First-principles data

r2SCAN meta-GGA gives a Ti$_\text{V}$ center in magnesium metavanadate (C2/m) (on 1 of 12 sublattice sites) a net spin moment of the cell of 0.996 μB and a largest spin moment on one atom of 0.479 μB.
r2SCAN+rVV10 gives Zr substituting for Sc in Mg2ScTaO6 (R3) (1 in 4) a net spin moment of the cell of 1 μB and a largest spin moment on one atom of 0.191 μB.
DFT-LDA gives a Sc$_\text{Zr}$ center (site 2 of 2) in Sr$_2$Zr$_3$O$_8$ (C2/m) (on 1 of 6 sublattice sites) a net spin moment of the cell of 0.923 μB and a largest spin moment on one atom of 0.155 μB.
optB88-vdW gives a V$_\text{Ta}^{×}$ center in Fr$_2$TlTaO$_4$ (Imm2) (32-site supercell) (remark: doubtful: the moment doesn't fit the electron count, so bands are partly filled on this k-mesh) a net spin moment of the cell of 3.409 μB and a largest spin moment on one atom of 0.660 μB.
r2SCAN meta-GGA gives a Na$_\text{In}$ center in roquesite (copper indium disulfide) (on 1 of 10 sublattice sites) (remark: doubtful: the moment doesn't fit the electron count, so bands are partly filled on this k-mesh) a net spin moment of the cell of 1.057 μB and a largest spin moment on one atom of 0.067 μB.
DFT (PBEsol) gives a Hg$_\text{Au}$ center in RbAuSe (Cmcm) (on 1 of 8 sublattice sites) a net spin moment of the cell of 1 μB and a largest spin moment on one atom of 0.198 μB.
DFT (PBEsol) gives a Zn$_\text{Ga}$ center (6-fold site) in Ca$_2$Ga$_2$O$_5$ (Ima2) (on 1 of 8 sublattice sites) (remark: doubtful: the moment doesn't fit the electron count, so bands are partly filled on this k-mesh) a net spin moment of the cell of 0.551 μB and a largest spin moment on one atom of 0.079 μB.
HSE06 hybrid DFT gives a V$_\text{As}^{×}$ center (site 2 of 2) in In$_3$PAs$_2$ (P2$_1$) (24-site supercell) (remark: doubtful) a net spin moment of the cell of 0.000 μB and a largest spin moment on one atom of 0.000 μB.
DFT (PBEsol) predicts that a V$_\text{Cr}^{×}$ center in Nb$_2$CrFe$_3$ (R$\bar{3}$m) (24-site supercell) (remark: doubtful: two programs disagree under PBEsol) has a net spin moment of the cell of 7.755 μB.
DFT (PBEsol) predicts that a P$_\text{O}$ center (4-fold site) in Sr$_3$Sc$_2$O$_5$Te (P4/mmm) (doped with 5% phosphorus) (remark: doubtful: the cell isn't fully relaxed) has a net spin moment of the cell of 0.098 μB and a largest spin moment on one atom of 0.030 μB.
DFT (PBEsol) gives an Au$_\text{Zn}$ center in Ba$_2$ZnAs$_2$ (C2/c) (on 1 of 6 sublattice sites) (remark: doubtful) a net spin moment of the cell of 0.048 μB and a largest spin moment on one atom of 0.002 μB.
BLYP predicts that a V$_\text{Mg}^{×}$ center in Ba$_2$MgSeO$_6$ (Fm$\bar{3}$m) (40-site supercell) (remark: doubtful: the moment doesn't fit the electron count, so bands are partly filled on this k-mesh) has a net spin moment of the cell of 0.706 μB and a largest spin moment on one atom of 0.042 μB.